DFT results

An ordered alloy with B on 1 of 2 Al sites in AlN (P63mc) (wurtzite structure, neutral AlBN2 cell of symmetry P3m1, B fills whole (0001) planes, in tension along [0001], other stresses relaxed) was studied in r²SCAN, where its distance between the Al-N neighbours that the load stretches most (at 0% tensile strain) equals 1.882 Å, its distance between the Al-N neighbours that the load stretches most (at 1% tensile strain) equals 1.896 Å, its distance between the Al-N neighbours that the load stretches most (at 2.5% tensile strain) equals 1.921 Å, its distance between the Al-N neighbours that the load stretches most (at 5% tensile strain) equals 1.967 Å, its distance between the Al-N neighbours that the load stretches most (at 7.5% tensile strain) equals 2.024 Å and its distance between the Al-N neighbours that the load stretches most (at 10% tensile strain) equals 2.095 Å.